formula & space group & functional & result \\
\hline
TaFe4Ni15 & P4/mmm, No. 123 & r²SCAN & density of states at the Fermi energy including spin-orbit interaction 0.57 per eV per atom; cohesion energy calculated with SO coupling 4.88 eV per atom \\
Sr2ScPt3As4 & P-4m2 & r²SCAN & density of states at the Fermi energy including spin-orbit interaction 0.27 per eV per atom \\